When the CaHCl(001) (P4/nmm)/Ba2SnO4(001) (I4/mmm) heterojunction is calculated with r2SCAN+rVV10 with HSE06 band edges, the Ev(film) - Ev(substrate) is -2.35 eV and the Ec(film) - Ec(substrate) is -1.84 eV.
When zinc substituted for germanium or silicon at the interface of Si0.75Ge0.25 grown on Si(001) (incorporated dose: 1.69x10^14 at/cm2) is calculated with r2SCAN meta-GGA (remark: the alloy is an ordered stand-in), the segregation energy relative to bulk silicon is -0.24 eV, the dopant energy at the interface relative to that in bulk Si0.75Ge0.25 is 0.04 eV and the energy to move the dopant from the silicon interior to the Si0.75Ge0.25 interior is -0.28 eV.
When Ta2C(01-11) (P-3m1) grown on CaF2(110) (Fm-3m) is calculated with r2SCAN+rVV10, the minimum distance across the interface d_min is 2.07 Å and the interface dipole (ID) is 2.39 eV.
When K2PdCl4(001) (P4/mmm) grown on K2PtCl6(100) (Fm-3m) is calculated with r2SCAN+rVV10, the work of separation (WoS) is 0.63 J m⁻², the minimum distance across the interface d_min is 3.24 Å and the interface dipole (ID) is -0.78 eV.